Q: What does DFT (r2SCAN) give for CeCoAl2 (Cmcm)?
A: The theoretical energy gap is 0.00 eV.

Q: What does r²SCAN+rVV10 give for tetragonal VN2F2 (P4/mmm)?
A: The mass density is 2.42 g/cm3, the energy relative to the most stable decomposition products is 151 meV atom⁻¹ and the atomisation energy per atom is 5.08 eV per atom.